Calculated properties

HSE03 run on Rh₂ZnIn in P4/mmm finished: lowest optical phonon at the zone centre (negative if imaginary) = 134.4 cm⁻¹
N12 run on InGa5As3Sb3 in P3m1, +0.8% biaxial strain in the (0001) plane finished: lowest optical phonon at the zone centre (negative if imaginary) = 34.78 cm⁻¹
r2SCAN run on ScSe in P6₃/mmc finished: lowest optical phonon at the zone centre (negative if imaginary) = 159.5 cm⁻¹
HSE06 run on Sc₆AlN₇ in Immm, under biaxial strain of +0.8% in the (001) plane finished: lowest optical phonon at the zone centre (negative if imaginary) = -124.5 cm⁻¹
HSE06+D3 run on Bi₄Sb₂S₃ in P3̄m1 finished: lowest optical phonon at the zone centre (negative if imaginary) = -55.83 cm⁻¹
PBEsol run on Ag₂CuSbSe₄ in I4̄2m finished: lowest optical phonon at the zone centre (negative if imaginary) = 39.53 cm⁻¹, mean lattice thermal conductivity at 300 K = 1.234 W/(m K), lattice thermal conductivity across the c axis at 300 K = 1.259 W/(m K), lattice thermal conductivity along the c axis at 300 K = 1.185 W/(m K), mean lattice thermal conductivity at 300 K with a single isotope of each element = 1.238 W/(m K)
SevenNet-0 (machine-learned potential) run on Na₂SiTeO₆ in R3 finished: lowest optical phonon at the zone centre (negative if imaginary) = 170.8 cm⁻¹
PBEsol run on V₂Pb in I4/mmm, at the lattice parameters of Ta₂Pb finished: lowest optical phonon at the zone centre (negative if imaginary) = 97.11 cm⁻¹
PBEsol run on SrAuF₅ in P1̄ finished: lowest optical phonon at the zone centre (negative if imaginary) = 37.26 cm⁻¹, mean electronic relative permittivity = 2.406, long-wavelength refractive index (mean over directions) = 1.551
PBEsol run on PtNi4 in I4/m finished: lowest optical phonon at the zone centre (negative if imaginary) = 161.4 cm⁻¹
MACE-MPA-0 (machine-learned potential) run on Pt5Cu in Cmmm finished: lowest optical phonon at the zone centre (negative if imaginary) = 86.51 cm⁻¹
PBEsol run on B3As2Sb in I-4m2, +4.5% shear strain between [001] and [110] finished: lowest optical phonon at the zone centre (negative if imaginary) = 131.7 cm⁻¹, mean lattice thermal conductivity at 300 K = 267.6 W/(m K), lattice thermal conductivity across the c axis at 300 K = 319.5 W/(m K), mean lattice thermal conductivity at 300 K with a single isotope of each element = 318.9 W/(m K)
r2SCAN run on B20 RuGe in P213, +0.75% biaxial strain in the (111) plane finished: lowest optical phonon at the zone centre (negative if imaginary) = 119.6 cm⁻¹, mean lattice thermal conductivity at 300 K = 8.482 W/(m K), lattice thermal conductivity across the c axis at 300 K = 8.470 W/(m K), lattice thermal conductivity along the c axis at 300 K = 8.507 W/(m K), mean lattice thermal conductivity at 300 K with a single isotope of each element = 8.794 W/(m K)
r2SCAN run on AlB2-type ScB2 in P6/mmm finished: lowest optical phonon at the zone centre (negative if imaginary) = 419.4 cm⁻¹
r2SCAN run on Heusler HfPd2Sn in Fm-3m, -0.8% biaxial strain in the (001) plane finished: lowest optical phonon at the zone centre (negative if imaginary) = 88.75 cm⁻¹
HSE06 run on MoPd₄ in I4/m finished: lowest optical phonon at the zone centre (negative if imaginary) = 137.8 cm⁻¹